DFT results

| Crystal | Case | Method | Remark | Ea,perm (per atom, vs. triplet S₂ gas) [eV] |
|---|---|---|---|---|
| single S atom inserted into amorphous MoN | one cell, peak of the easiest percolating path (highest saddle), atoms nearby N 1.64 Å, Mo 2.30, 2.42, 2.44, 2.71, 2.72 Å, bare DFT energy without ZPE | RPBE on rescaled r2SCAN geometries | not checked against measurements; an unconverged hop may be higher; for H in metallic glasses such barriers are mostly above the measured ones; a learned potential made the glass | 3.04 |